{"formula": "Zn2HgS3", "sg": "P1", "xc": "PET-MAD-S 1.6+D3(BJ) (machine-learned potential)", "remark": "doubtful: the cell and its end members may not have kept one structure", "energy of mixing from HgS and ZnS in the P3221 structure [meV/atom]": 47.62}